When Hf at the Mo(110)/TiN(111) coincidence interface with Ti-terminated TiN (interfacial solute density of one atom per 0.98 nm², 14:13 surface cells in coincidence at 0.8°, TiN side strained by 0.2% and -2.7%) is calculated with DFT (r2SCAN) (remark: not checked against measurements; an idealized interface, with no sites tried inside the TiN), the solute free-surface segregation energy, Mo fracture surface vs bulk Mo substitutional site (negative if favourable) is -0.72 eV.

We ran DFT (r2SCAN) on Cr-doped Σ5 (210)[001] symmetric tilt grain boundary of bcc Mo (0.89 nm² per solute atom) (remark: not checked against measurements; the fracture surfaces are metastable) and found that its FS segregation energy with the solute staying at the site exposed by cleavage, substitutional site in bulk Mo as zero (negative = bound) is -0.91 eV.